Calculated properties

We ran binary-encounter-Bethe (BEB) theory on G0W0 levels//ωB97X-D3(BJ) on gaseous InMe2(NHMe) (name: dimethyl(methylamido)indium) (remark: this method missed its lab check) and found that its total electron ionization (EI) cross-section maximum is 17.3 Å². We ran r2SCAN+rVV10 on the reaction Ti(NMe2)4 → Ti(NMe2)3* + NMe2* (dissociative adsorption) on bare Ge(100), with buckled dimers (p(2×2)) (lateral cell area of 1.28 nm²) (remark: the saddle covers only a later part of the step) and found that its TS distance between the Ti and Ge atoms that become bonded is 2.75 angstrom, its TS distance between the N and Ge atoms that become bonded is 1.94 angstrom, its R(Ti-N) in the transition-state geometry, bond broken is 2.89 angstrom and its lower bound on ν_imag at the transition state is 39 cm⁻¹. We ran r2SCAN with semicore states on an O atom (bonded to 2 Ga and 2 Zn at 1.91 to 2.19 Å) in amorphous indium gallium zinc oxide with an atomic ratio of In:Ga:Zn = 1:3:6 (quenched sample no. 5, free of defects) (remark: such values missed their lab check; a learned potential made the glass) and found that its ¹⁷O quadrupole coupling constant (C_Q) is 3.64 MHz. We ran r2SCAN+rVV10 on the reaction P-O + CH3OH → P-OCH3 + H-O of one molecule with one P-O bond in P2O5-SiO2 glass with an atomic ratio Si:P of 8:1 (model composition Si32P4O74) (in the pre-reaction complex at a representative 1.56 Å P–O bond, attacked P coordinated by 4 O, leaving O by 1 P and 1 Si at 144° to the bond) (remark: the glass is a bond-switching model) and found that its distance of the departing oxygen atom from the attacked phosphorus atom is 1.55 angstrom, its distance of the molecule's oxygen atom from the attacked phosphorus atom is 3.69 angstrom, its distance between the attacking molecule's oxygen and the transferring hydrogen is 0.98 angstrom and its interatomic distance between the departing O and the migrating H is 4.19 angstrom. We ran DD-r2SCAN on an Au atom occupying a Si lattice site (Au_Si) in zinc-blende Si0.5Ge0.5 (chemically ordered alloy, most stable configuration at every charge state) (remark: the spin is unsure; not checked against measurements) and found that its lowest principal value of the force dipole tensor at defect charge q = +1, Fermi level at the top of the valence band (positive when it dilates the crystal) is -1.7 eV, its intermediate principal component of the defect elastic dipole in charge state +1, Fermi energy at the valence-band maximum, positive for a defect that expands the host is -1.7 eV and its P1 in the +1 charge state for EF = Ev (elastic dipole principal values ordered P1 ≥ P2 ≥ P3, positive for dilatation of the crystal) is 11.7 eV. When an O atom (bonded to 1 In and 2 Ga; 3.65 Å from the defect) at an O vacancy with one H 2.1 Å away (charge -1; as H on metal; the missing O was bonded to 1 In and 2 Ga; the metals nearest to the vacant site are Ga at 1.4 Å, In at 1.7 Å, Ga at 2.5 Å, Ga at 3.4 Å and Ga at 3.4 Å) in amorphous InGaO_x (In/Ga = 1/1) is calculated with r2SCAN (remark: not checked against measurements; a learned potential made the glass; the structure isn't a minimum in HSE06; metals trap two of the electrons, and in HSE06 such forms are almost never as stable as charge +1; without the cell's charged background, about 0.2 eV higher per unit of positive charge; with the core hole its sign may differ), the initial-state chemical shift of the O 1s binding energy from its mean in the defect-free film is 0.34 eV and the defect-induced initial-state shift in the O 1s binding energy of the same atom is -0.14 eV. We ran harmonic transition-state theory on rev-vdW-DF2 on the surface reaction Ni(cyclo[CCHCHCHCH])(CH2CHCH2)(ads) → Ni(CH2CHCH2)(ads) + cyclo[CCHCHCHCH](ads) on NiAl(110) with Al/Ni termination (remark: this method missed its lab check on barriers; an adsorbate's ring lies on the surface, and has nearly left its metal) and found that its log10(kf/s⁻¹) at 200 °C is 6.2, its log10(kf/s⁻¹) at 300 °C is 7.5 and its log10(kf/s⁻¹) at 400 °C is 8.4. When Ru(acac)2(CO)2(ads) → Ru(CH3C(O)CHC(CH2)O)(acac)(CO)2(ads) + H(ads) on O-precovered Ru(0001) (5.0 O/nm²) (1.59 nm² cell, acac: acetylacetonate) is calculated with RPBE//rev-vdW-DF2, the difference in gas-referenced transition-state energy between the covered and clean surfaces (covered − clean) is 0.65 eV.